Computed values

| Compound | Space group | Functional | Result |
|---|---|---|---|
| ScIn<sub>3</sub>O<sub>6</sub> | R32, #155 | MACE-MPA-0 (machine-learned potential) | arithmetic mean of the Voigt and Reuss shear moduli 64.65 GPa; Young's modulus E in the Hill approximation 170.5 GPa; elastic constant C<sub>11</sub> 264.7 GPa; elastic constant C<sub>12</sub> 133.7 GPa; elastic constant C<sub>13</sub> 104.5 GPa; elastic constant C<sub>33</sub> 213.7 GPa |
| Mg2TiSnO6 | R3 | DFT-PBEsol | arithmetic mean of the Voigt and Reuss shear moduli 80.08 GPa; Young's modulus E in the Hill approximation 205.9 GPa; highest phonon frequency at q = 0 for the cell used in the calculation 670.0 1/cm; mixing energy relative to MgSnO<sub>3</sub> and MgTiO<sub>3</sub> in the R-3 structure 28.59 meV/atom; Poisson's ratio (Voigt–Reuss–Hill average) 0.285; polycrystalline longitudinal sound velocity 7.459 km/s |